Computed values

[PBEsol] tetragonal AlNaGeO₄ (space group I4̄, no. 82): enthalpy of formation = -2.2 eV atom⁻¹
[r²SCAN] trigonal CdMg₂P₂ (space group P3m1, no. 156): enthalpy of formation = -0.5 eV atom⁻¹
[vdW-DF-cx] LaAl2C2 (space group P-3m1): enthalpy of formation = -0.3 eV atom⁻¹
[BLYP] tetragonal TiHfCN (space group I4₁md, no. 109) (remark: doubtful: it includes the strain energy of another functional's geometry): enthalpy of formation = -1.5 eV atom⁻¹